{"formula": "interstitial O near the interface of HfO2/SiO2 on Si0.75Ge0.25(001) strained to Si", "case": "0.9 Å into the amorphous SiO2 from interface 1, the upper (001) face of Si0.75Ge0.25 against SiO2, bonded to 2 Si at charge 0, bonded to 2 Si at charge -2", "xc": "HSE06", "remark": "one site in one model; a metastable level; its rebonding leaves an atom further out short of a bond; the defect moves or rebonds away from this site; not converged with the cell's size; this method missed its lab check", "Et − Ev (0/-1), Si₀.₇₅Ge₀.₂₅ [eV]": 0.55, "trap level (0/-1) below EC of Si₀.₇₅Ge₀.₂₅ [eV]": 0.36, "0/-1 trap level above the valence band edge of amorphous SiO₂ [eV]": 4.71, "E_CBM(a-SiO₂) − ε(0/-1) [eV]": 2.76, "0/-1 trap level above the valence band edge of amorphous HfO₂ [eV]": 4.01, "E_CBM(a-HfO₂) − ε(0/-1) [eV]": 1.55}
{"formula": "interstitial H near the interface of pseudomorphic Si on Si0.75Ge0.25(001)", "case": "2.7 Å into the Si0.75Ge0.25 from interface 1, bonded to 2 Si at charge +1, bonded to 1 Si at charge -1", "xc": "r2SCAN", "remark": "one site in one model; the same calculation in HSE06 missed its lab check", "Et − Ev (+1/-1), Si₀.₇₅Ge₀.₂₅ [eV]": 0.37}
{"formula": "Si vacancy near the SiO₂/Si₀.₇₅Ge₀.₂₅(110) interface (Si₀.₇₅Ge₀.₂₅ strained to Si)", "case": "6.5 Å into the Si0.75Ge0.25 from interface 2, at a site bonded to 2 Ge + 2 Si", "xc": "r2SCAN", "remark": "one site in one model; one charge is only metastable; a nearby site is lower; a lower state of another sort isn't counted; the same calculation in HSE06 missed its lab check", "Et − Ev (-1/-2), Si₀.₇₅Ge₀.₂₅ [eV]": 0.71}